Compound  Case  Theory  Remark  Relative energy (polar phase set to zero) [meV per 5-atom cell]
2D In<sub>2</sub>S<sub>3</sub> monolayer of the α-In<sub>2</sub>Se<sub>3</sub> structure type  at +1% biaxial strain, in a form that is polar, but stacked as AbBaC, on the polar form's lattice  LDA  not checked against measurements  6.40
2D Ga<sub>2</sub>Se<sub>3</sub> monolayer of the α-In<sub>2</sub>Se<sub>3</sub> structure type  in a form with sixfold metals and the middle anion moved along a lattice vector, on its own relaxed lattice  PBEsol  not checked against measurements  111.77